Computed values

r²SCAN gives Tb5Cu2Bi [I4/mcm, No. 140] (remark: 4f levels left out) a calculated band gap of 0.00 eV.

HSE06 gives ScInS3 [Fddd, No. 70] a calculated band gap of 2.16 eV.

r²SCAN gives Cu a shear modulus of 58 GPa and a Young's modulus of 154 GPa. Measurements on it find a shear modulus of 46.4 GPa (fcc) and a Young's modulus of 129.8 GPa (fcc).

r²SCAN gives Si2ON2 [Cmc21] a net moment of 0.00 μB/atom.

r²SCAN gives CaLaGa3O7 [Cmm2, No. 35] a density of 4.99 g/cm³, an energy above competing phases of 2 meV/atom and a cohesive energy of 5.54 eV/atom.

band alignment in G0W0 (on r²SCAN's bands) predicts that the (010) facet of BeGeN2 [Pna2_1, No. 33] has an ionisation energy by G0W0 at the most stable face of 7.60 eV and an electron affinity by G0W0 of 2.05 eV.

r²SCAN gives the (0001) facet of Li3GdSb2 [P-3m1, No. 164] an ionization energy of 3.22 eV.

r²SCAN+rVV10 gives LaSbS3 [Pnma, No. 62] a volume of 23.3 Å³/atom.

r²SCAN+rVV10 predicts that LiAl2Te3I [Cm, No. 8] has a bulk modulus of 23 GPa.

r²SCAN gives Zr4Ga2AlC6 [P63/mmc] (no spin) a volume of 12.5 Å³/atom.

r²SCANh gives α-quartz GeO2 [P3121] a calculated band gap of 5.27 eV. When it is measured, the band gap is 6.6 eV (hexagonal, quartz type).

r²SCAN gives the (310) facet of Th2MgGa2 [P4/mbm, No. 127] a surface energy of 1.38 J/m2.

r²SCAN+rVV10 gives NbPd2Te3 [P2_1/m, No. 11] an exfoliation energy of 25.2 meV/Å².

HSE06+D3 gives chalcopyrite LiAlTe2 a calculated least direct gap of 2.94 eV, a calculated band gap with spin-orbit coupling of 2.69 eV, a density of 4.29 g/cm³ and an energy above competing phases of -49 meV/atom.

r²SCAN+rVV10 predicts that TmBiPo3 [R3m, No. 160] has a volume of 36.0 Å³/atom.

r²SCAN predicts that the (010) facet of CaPtIn [Pnma, No. 62] (remark: on (010), O next to Ca, H to Pt) has an energy of H2O's fragments side by side in r2SCAN of -1.86 eV.